Calculations on the reaction C2H5O* + H2O → EtOH + OH* at a full inhibitor layer of ethanol (bound by EtOH → C2H5O* + ½ H2; 6.7 per nm²) on clean W(110) (1.48 nm² cell, gas at 10 Pa) with transition-state theory on rev-vdW-DF2//r²SCAN+rVV10 (remark: r2SCAN+rVV10 missed its lab check on layers' densities and losses) yield a log10 of the reverse rate constant in s⁻¹ at 250 °C of 13.0 and a log10 of the reactive sticking coefficient at 250 °C of -1.2.